{"formula": "tetragonal Ta2LaCeSe2", "sg": "P4mm, no. 99", "case": "constrained to the CeLaTa2Te2 lattice", "xc": "LDA", "remark": "doubtful", "average DOS within approximately ±0.2 eV of the Fermi level [states/eV per atom]": 1.482}
{"formula": "BaCoPtSn2", "sg": "P4/nmm", "xc": "PBE", "total magnetic moment per atom [μ_B/atom]": 0.14}
{"formula": "CdI2-type PtSe2", "case": "(0001) plane strained biaxially by -1.5%", "expt.": "unstrained PtSe2 (P-3m1): density 9.53 g/cm³; unstrained PtSe2 (trigonal, C6, P-3m1): a = 3.724, c = 5.062 Å", "xc": "PBE+D3(BJ)", "unit-cell parameter a [angstrom]": 3.715, "cell length c [angstrom]": 4.923, "crystal density [g/cc]": 9.963, "average nearest-neighbor distance [angstrom]": 2.515, "minimum first-shell distance around Se [angstrom]": 2.515, "longest Se bond length in the first coordination shell [angstrom]": 2.515}
{"formula": "tetragonal BiZn2", "sg": "I4_1/amd, no. 141", "xc": "PBEsol", "remark": "without LO-TO splitting", "highest phonon wavenumber at q = 0 (without LO–TO splitting) [cm⁻¹]": 173}